formula & space group & system & theory & remark & result \\
\hline
NiTe & P6$_3$/mmc & cell parameters taken from TiTe & DFT-LDA & doubtful & density of states within about 0.2 eV of the Fermi level 1.025 states/eV per atom; mean Fermi velocity 3.320 10⁵ m/s \\
TiSn$_2$S$_6$ & - & two-dimensional (2D) nanosheet & DFT-LDA & - & calculated band gap 0.45 eV \\